At the HSE06+SOC level, electrons in β-BaH2O2 shows a S (300 K, doping 1e+18 cm⁻³) of -383 μV/K, a S (300 K, doping 1e+19 cm⁻³) of -194 μV/K and a S (300 K, doping 1e+20 cm⁻³) of -59 μV/K. According to HSE06+SOC, holes in H3LiNi [Pm-3m, #221] has a S (300 K, doping 1e+18 cm⁻³) of -4 μV/K, a S (300 K, doping 1e+19 cm⁻³) of -4 μV/K, a S (300 K, doping 1e+20 cm⁻³) of -4 μV/K and a S (300 K, doping 1e+21 cm⁻³) of 1 μV/K.